LDA run on w-AlN:In with In at 33.3% of cation sites, (0001) thin film under +1% biaxial strain, one quasirandom Al32In16N48 supercell (remark: the same calculation in r2SCAN+rVV10 missed its lab check) finished: optical permittivity perpendicular to c = 5.38, optical permittivity along c = 5.60
optB88-vdW//r²SCAN+rVV10 run on Si(100)-(2×1) with H-Si-Si-H surface dimers (one H per dimer atom), reaction Si-H* + TiBr4 → Si-TiBr3* + HBr, 1.18 nm² surface unit cell (remark: not checked against measurements) finished: reaction energy (from the separated reactants to the adsorbed products) = 0.78 eV, reaction energy (from the separated reactants to the separated products) = 1.03 eV, desorption energy of the gaseous product = 0.26 eV
transition-state theory on r²SCAN+rVV10 run on one CO molecule on free-standing graphene with a six-atom hole (one ring) whose 6 rim atoms are replaced by O (remark: not checked against measurements; rough, by a factor of ten or more; no tunnelling) finished: log10 of the rate of crossing the barrier through the sheet in s⁻¹ (per opening, from the gas at 1 bar, 25 °C) = 4.2, log10 of the prefactor for crossing the barrier through the sheet in s⁻¹ (per opening, from the gas at 1 bar, 25 °C) = 4.5, log10 of the rate of crossing the barrier through the sheet in s⁻¹ (per opening, from the gas at 1 bar, 400 °C) = 4.9, log10 of the prefactor for crossing the barrier through the sheet in s⁻¹ (per opening, from the gas at 1 bar, 400 °C) = 5.1
PBEsol (partly with r²SCAN force constants) + T-matrix and Boltzmann transport run on zincblende gallium monophosphide, S_P, charge state +1, free-carrier scattering neglected (remark: the same calculation in r2SCAN missed its lab check on dopants that give free carriers; the defect's scattering is probably a little low) finished: lattice thermal conductivity at 300 K (1e17 defects/cm³) = 96.9 W/(m K), lattice thermal conductivity at 300 K (1e18 defects/cm³) = 96.6 W/(m K), lattice thermal conductivity at 300 K (1e19 defects/cm³) = 94.0 W/(m K), lattice thermal conductivity at 300 K (1e20 defects/cm³) = 76.8 W/(m K), lattice thermal conductivity at 300 K (1e21 defects/cm³) = 40.6 W/(m K)
r²SCAN run on La-doped monoclinic HfO2 (P21/c) with La on 12.5% of cation sites and charge-compensating vacancies on 3.12% of O sites, Hf28La4O62 SQS supercell, one configuration, matched to the polar phase's (001) plane at -2% biaxial strain, own lowest-energy orientation (remark: not checked against measurements) finished: shortest edge of the pseudocubic cell = 5.005 Å, middle edge of the pseudocubic cell = 5.184 Å, longest edge of the pseudocubic cell = 5.445 Å
PBEsol + Landauer transport run on N at the Σ7 (321) symmetric tilt boundary with a [-111] tilt axis in bcc molybdenum, interstitially segregated, 2.69 solute atoms per square nanometre (remark: the same calculation in r2SCAN missed its lab check on pure metals' clean boundaries; may not be converged) finished: specific resistance added to the clean boundary's = 0.114 fΩ m², specific resistance = 0.852 fΩ m², mean electron reflection probability = 51.2 %, Landauer conductance per area = 0.6010 ×10¹⁵ S/m²
PBEsol run on (Y, Ta)-codoped t-ZrO2 (P42/nmc) with dopants on 6.25% and 6.25% of cation sites, respectively, Zr28Y2Ta2O64 SQS supercell, one configuration, matched to the polar phase's (001) plane at 0% biaxial strain, own lowest-energy orientation (remark: the same calculation in r2SCAN+rVV10 missed its lab check) finished: mean static permittivity (at fixed strain) = 59.3, static permittivity normal to the film (at fixed strain, with its fourfold axis in the film's plane) = 86.3, lowest principal static permittivity (at fixed strain) = 20.8, middle principal static permittivity (at fixed strain) = 66.1, highest principal static permittivity (at fixed strain) = 91.1
r²SCAN ΔSCF run on amorphous Al2O3 film between (0001)-oriented ruthenium electrodes, Al atom (bonded to 3 O at 1.77 to 1.85 Å and 2 Ru at 2.52 to 2.92 Å; 2.3 Å into the amorphous Al2O3 from the electrode's outer plane) in a stack (remark: atoms' shifts narrowly missed their lab check; one small model of the interface; the stack has a lower, rebuilt form; the shift's zero is unsure by a few tenths of an eV; the frozen core made Al's shifts 12% off in test molecules) finished: core-level Al 2p binding-energy shift (relative to the mean line 3 to 5.5 Å from the metal in the amorphous Al2O3) = -1.07 eV
B2GP-PLYP-D3(BJ)//ωB97X-D3(BJ) run on reaction Y(SiH3)Cl2(g) + e⁻ → YCl2(g) + SiH3⁻(g) (remark: not checked against measurements) finished: thermochemical threshold energy at 0 K = 1.14 eV
HSE06 on r²SCAN geometries run on amorphous In-Ga-Zn oxide (In:Ga:Zn = 4:1:1), O atom (bonded to 1 In, 1 Ga and 2 Zn; 2.77 Å from the defect) at an O vacancy holding one H (charge -1; as H on metal; the missing O was bonded to 3 In and 1 Zn; nearest metals Ga at 1.7 Å, In at 1.7 Å, In at 2.5 Å, In at 2.9 Å and Zn at 3.2 Å) (remark: such values missed their lab check; a learned potential made the glass; metals trap two of the electrons, and in HSE06 such forms are almost never as stable as charge +1) finished: quadrupole coupling C_Q of ¹⁷O = -2.38 MHz
r²SCAN run on amorphous oxide with a metal composition of In:Ga:Zn = 1:1:2, O atom (neighbours Ga at 1.86 Å (which has 4 O), Zn at 1.93 Å (4 O), Zn at 1.98 Å (4 O), Zn at 2.27 Å (4 O); 2.73 Å from the defect) at an O vacancy (charge 0; the missing O was bonded to 1 Ga and 2 Zn; nearest metals Ga at 1.5 Å, Zn at 1.6 Å, Zn at 1.7 Å, Zn at 3.2 Å and Ga at 3.3 Å) (remark: such values missed their lab check; a learned potential made the glass) finished: quadrupole coupling C_Q of ¹⁷O = -2.54 MHz, field-gradient asymmetry η = 0.27
PBEsol ΔSCF on r²SCAN+rVV10 geometries run on bare RuAl(110), surface Al atom (bonded to 6 Ru and 3 Al, and to Mo of the adsorbate; 0.2 Å below the adsorbate-free surface's top heavy atom) beside intact adsorbed MoOCl4, coverage 1.00 per nm² (remark: its lab check passed, but had no case like this; its calibration, in a metal, may not carry over; at best metastable, as a reacted form is lower) finished: core-level Al 2p3/2 binding energy (from the Fermi level, calibrated to one measured line) = 71.77 eV
RPBE//rev-vdW-DF2 run on SiF3(a) → SiF2(a) + F(a) on the Ru(0001) facet finished: activation barrier from the adsorbed reactant = 1.11 eV
r²SCAN run on amorphous oxide with a metal composition of In:Ga:Zn = 5:1:3, O atom (bonded to 3 In; 2.62 Å from the defect) at an O vacancy holding one H (charge +1; as H on metal; the missing O was bonded to 3 In and 1 Zn; nearest metals Zn at 1.6 Å, In at 2.1 Å, In at 2.6 Å, Zn at 3.0 Å and In at 3.0 Å) (remark: such values missed their lab check; a learned potential made the glass) finished: quadrupole coupling C_Q of ¹⁷O = 4.34 MHz, field-gradient asymmetry η = 0.80
r²SCAN + T-matrix run on alpha-gallium mononitride, Er_Ga, zero net charge (remark: not checked against measurements) finished: resonant phonon-scattering frequency = 2.6 THz
ωB97M-V//ωB97X-D3(BJ) run on gas-phase dissociation HfCl3(dmp)⁺ → HfCl2(dmp)⁺ + Cl, dmp: 3-dimethylaminopropyl (remark: not checked against measurements) finished: dissociation energy at 0 K = 2.56 eV
transition-state theory on HSE06-D3(BJ)//r²SCAN+rVV10 run on amorphous Al2O3 with 7.2 OH/nm², reaction [C5H7O2]* + Mo(cht)(CO)3 → [C5H7O2]Mo(cht)(CO)2* + CO (Mo(cht)(CO)3 = tricarbonyl(cycloheptatriene)molybdenum) at a full inhibitor layer of acetylacetone (enol) (bound by Hacac + OH* → C5H7O2* + H2O; 3.6 per nm²), lateral cell area 1.11 nm², under 10 Pa of gas (remark: not checked against measurements; one patch of a glass that a learned potential made; the separated products may be too high; the slab has a lower form; with estimated vibrations) finished: Arrhenius activation energy of desorption of the gaseous product (250 °C) = 0.51 eV, log10 of the rate constant of desorption of the gaseous product in s⁻¹ (250 °C) = 9.5
r²SCAN run on amorphous InGaO_x (In/Ga = 1/2), O atom (bonded to 2 In and 2 Ga; 2.81 Å from the defect) at an O vacancy holding one H (charge -1; as H on metal; the missing O was bonded to 1 In and 3 Ga; nearest metals In at 2.0 Å, Ga at 2.1 Å, Ga at 2.2 Å, Ga at 2.4 Å and Ga at 3.2 Å) (remark: such values missed their lab check; a learned potential made the glass; metals trap two of the electrons, and in HSE06 such forms are almost never as stable as charge +1) finished: quadrupole coupling C_Q of ¹⁷O = -2.58 MHz, field-gradient asymmetry η = 0.62
ωB97M-V/SMD//B3LYP-D4 run on hydrolysis of the In–N bond in the InN cluster model In(OH)F(H2O)-NHIn(OH)2(H2O) by H2O in aqueous solution, hydrolysis in pure H₂O, 3 explicit waters in addition to the reactants (remark: this method missed its lab check; includes the metal's uptake of water; the metal may hold too few waters; forms with a further bridge, which can be much lower, were left out) finished: Gibbs energy of the reactant complex relative to the separated reactants (25 °C) = -32.7 kJ/mol, Gibbs energy of the transition state relative to the separated reactants (In-N breaks, 25 °C) = 34.9 kJ/mol, Gibbs energy of the product complex relative to the separated reactants (25 °C) = -48.4 kJ/mol
r²SCAN+rVV10//rev-vdW-DF2 run on an adlayer of OH on Si/Ti-terminated C54-TiSi2(131) (axes a < b < c), 1.11 nm² cell (remark: not checked against measurements) finished: mean formation energy per adsorbate (0.9 per nm², against H2O(g) and H2(g)) = -1.55 eV, mean formation energy per adsorbate (2.7 per nm², against H2O(g) and H2(g)) = -1.55 eV, mean formation energy per adsorbate (5.4 per nm², against H2O(g) and H2(g)) = -1.35 eV, mean formation energy per adsorbate (8.1 per nm², against H2O(g) and H2(g)) = -1.25 eV, mean formation energy per adsorbate (10.9 per nm², against H2O(g) and H2(g)) = -1.16 eV
r²SCAN + T-matrix and Boltzmann transport run on 3C-SiC (space group F-43m), Mo on Si's site, charge +2, no free-carrier scattering, 1e20 defects/cm³ (remark: this method missed its lab check on dopants that give free carriers; the defect's scattering is probably a little low; may not be converged in the phonon mesh) finished: lattice thermal conductivity at 300 K (with only the defect's force-constant change) = 328 W/(m K)
RPBE run on aluminium (space group Fm-3m), under uniaxial compression along [111], all other stress components relaxed (remark: not checked against measurements; in r2SCAN an instability sets in before the peak) finished: ideal compressive strength (first peak of the true stress) = 12.8 GPa, engineering compressive strain at the peak stress = 14 %
HSE06 run on oxygen vacancy complexed with hydrogen in the vicinity of the interface of amorphous Al2O3 with bixbyite-type In2O3(001), 4.7 Å past interface 1 into the bixbyite In2O3 (remark: one site in one model; the passivant doesn't stay bonded at the defect; its depth differs with its charge; not checked against measurements) finished: binding energy (positive if bound) relative to a free H atom (Fermi level at the VBM of bixbyite In2O3) = 4.60 eV, binding energy (positive if bound) relative to a free H atom (Fermi level at mid-gap of bixbyite In2O3) = 3.30 eV
transition-state theory on optB88-vdW//r²SCAN+rVV10 run on amorphous Si3N4 with surface densities of 4.3 NH2 and 4.3 NH per nm², reaction [C2HN3]H* + RuO4 → [C2HN3]ORuO2(OH)* at a full inhibitor layer of 1,2,4-triazole (bound by triazole + NH2* → C2H2N3* + NH3; 3.4 per nm²), lateral cell area 1.16 nm², under 10 Pa of gas (remark: not checked against measurements; its edge-sharing tetrahedra may be unusually reactive; one patch of a glass that a learned potential made; the slab has a lower form; with estimated vibrations) finished: Arrhenius activation energy of the reaction from the adsorbed state (250 °C) = 1.18 eV, log10 of the rate constant of the reaction from the adsorbed state in s⁻¹ (250 °C) = 0.4, log10 of the reverse rate constant in s⁻¹ (250 °C) = -6.4, log10 of the reaction probability per collision (250 °C) = -9.6
r²SCAN on r²SCAN+rVV10 geometries run on vacuum-separated ZrO2 (001) slab containing 6 cation planes and constructed from the non-centrosymmetric orthorhombic structure (space group Pca2_1), bulk P ∥ c, 1×2 cell, 1 × [OH⁻(ads) on the +P face, H⁺(ads) on the −P face] per 53 Å² cell (remark: not checked against measurements) finished: energy of the crystal that it was cut from relative to the bulk monoclinic (P21/c) phase = 50.0 meV per cation
ωB97M-V without VV10//ωB97X-D3(BJ) run on gaseous AsH2(OtBu), name: (tert-butoxy)arsine finished: dipole moment = 1.38 D
PBE0-D3(BJ)//ωB97X-D3(BJ) run on the gas-phase dissociative ionization e⁻ + GaHF2 → GaF2 + H⁺ + 2 e⁻ (remark: not checked against measurements) finished: thermochemical threshold energy at 0 K = 16.88 eV
r²SCAN ΔSCF on r²SCAN+rVV10 geometries run on hydroxylated m-HfO2(-111) with terminal and bridging OH coverages of 2.3 and 2.3 nm⁻², surface Hf atom (bonded to 6 O, and to I of the adsorbate; 1.5 Å below the adsorbate-free surface's top heavy atom) beside the adsorbed product of the step O-HfI3* + H2O → O-HfI2(OH)* + HI (earlier: HfI4 binds at O-H and loses I as HI), 0.76 nm⁻² coverage (remark: its lab check passed, but had no case like this; the product may have lower forms; less sure for a transition metal in a compound) finished: core-level Hf 4f7/2 binding-energy shift (relative to the substrate's own line) = 0.27 eV, initial-state part of the Hf 4f7/2 shift (relative to the substrate's own line) = 0.32 eV, final-state (screening) part of the Hf 4f7/2 shift (relative to the substrate's own line) = -0.05 eV
r²SCAN+rVV10 run on (Ge, Ti)-codoped t-Hf0.5Zr0.5O2 (P42/nmc) with dopants on 6.25% and 6.25% of cation sites, respectively, zero pressure, one Hf14Zr14Ge2Ti2O64 SQS (remark: not checked against measurements) finished: shortest edge of the pseudocubic cell = 5.033 Å, middle edge of the pseudocubic cell = 5.041 Å, longest edge of the pseudocubic cell = 5.217 Å
PBEsol run on wurtzite zinc monoxide, F_O, charge state +1 finished: on-site force constant of F (softest direction) = 3.9 eV/Å², on-site force constant of F (intermediate direction) = 4.2 eV/Å², on-site force constant of F (stiffest direction) = 4.2 eV/Å²
B2GP-PLYP-D3(BJ)//ωB97X-D3(BJ) run on gas-phase dissociative ionization e⁻ + GaCl3(NCMe) → GaCl2(NCMe) + Cl⁺ + 2 e⁻, NCMe: acetonitrile (remark: not checked against measurements) finished: thermochemical threshold energy at 0 K = 17.33 eV
PBE0-D3(BJ) run on gaseous SiCl3I finished: dipole moment = 0.46 D, HOMO energy = -8.27 eV, computed HOMO-LUMO gap = 6.70 eV, zero-point energy = 17.1 kJ/mol, standard entropy at 298 K = 363 J/(mol K), harmonic wavenumber of the strongest infrared band = 607 cm-1